{"compound": "an isolated pair of neutral In and W atoms", "system": "lowest electronic state found, the interaction energy over the bare nuclei's repulsion", "method": "scalar-relativistic r²SCAN", "remark": "not checked against measurements; lacks spin-orbit coupling, which matters here", "screening function at r = 1.1 Å": 0.00371, "screening function at r = 1.2 Å": 0.00267, "screening function at r = 1.3 Å": 0.00192, "screening function at r = 1.4 Å": 0.00137, "screening function at r = 1.5 Å": 0.000967, "screening function at r = 1.6 Å": 0.000680}
{"compound": "an isolated pair of neutral Mn and Ga atoms", "system": "lowest electronic state found, the interaction energy over the bare nuclei's repulsion", "method": "scalar-relativistic r²SCAN", "remark": "not checked against measurements", "screening function at r = 2 Å": -1.38e-05, "screening function at r = 2.2 Å": -0.000128}
{"compound": "S + Y system (two neutral atoms in free space)", "system": "pair potential normalized to the Coulomb repulsion of the bare nuclei, lowest electronic state obtained", "method": "scalar-relativistic r²SCAN", "remark": "not checked against measurements", "screening function at r = 1.1 Å": 0.00945, "screening function at r = 1.2 Å": 0.00671, "screening function at r = 1.3 Å": 0.00475, "screening function at r = 1.4 Å": 0.00326, "screening function at r = 1.5 Å": 0.00205, "screening function at r = 1.6 Å": 0.00108}
{"compound": "Sc + Ni system (two neutral atoms in free space)", "system": "pair potential normalized to the Coulomb repulsion of the bare nuclei, lowest electronic state obtained", "method": "scalar-relativistic r²SCAN", "remark": "not checked against measurements", "screening function at r = 1.1 Å": 0.00444, "screening function at r = 1.2 Å": 0.00266, "screening function at r = 1.3 Å": 0.00147, "screening function at r = 1.4 Å": 0.000673, "screening function at r = 1.5 Å": 0.000153, "screening function at r = 1.6 Å": -0.000182}
{"compound": "isolated system of two neutral tin atoms", "system": "pair potential normalized to the Coulomb repulsion of the bare nuclei, lowest electronic state obtained", "method": "scalar-relativistic r²SCAN", "remark": "not checked against measurements", "screening function at r = 0.8 Å": 0.0157, "screening function at r = 0.9 Å": 0.0113, "screening function at r = 1 Å": 0.00799, "screening function at r = 1.1 Å": 0.00557, "screening function at r = 1.2 Å": 0.00386, "screening function at r = 1.3 Å": 0.00268}
{"compound": "Ba + Re system (two neutral atoms in free space)", "system": "pair potential normalized to the Coulomb repulsion of the bare nuclei, lowest electronic state obtained", "method": "scalar-relativistic r²SCAN", "remark": "not checked against measurements; lacks spin-orbit coupling, which matters here", "screening function at r = 2 Å": 4.07e-05, "screening function at r = 2.2 Å": -3.3e-05, "screening function at r = 2.4 Å": -6.3e-05}
{"compound": "Al + Pd system (two neutral atoms in free space)", "system": "pair potential normalized to the Coulomb repulsion of the bare nuclei, lowest electronic state obtained", "method": "scalar-relativistic r²SCAN", "remark": "not checked against measurements", "screening function at r = 1.1 Å": 0.00752, "screening function at r = 1.2 Å": 0.00494, "screening function at r = 1.3 Å": 0.00316, "screening function at r = 1.4 Å": 0.00192, "screening function at r = 1.5 Å": 0.00105, "screening function at r = 1.6 Å": 0.000432}
{"compound": "an isolated pair of neutral As and Lu atoms", "system": "lowest electronic state found, the interaction energy over the bare nuclei's repulsion", "method": "scalar-relativistic r²SCAN", "remark": "not checked against measurements", "screening function at r = 0.35 Å": 0.0846, "screening function at r = 0.4 Å": 0.0653, "screening function at r = 0.45 Å": 0.0514, "screening function at r = 0.5 Å": 0.0411, "screening function at r = 0.6 Å": 0.0264, "screening function at r = 0.7 Å": 0.0169}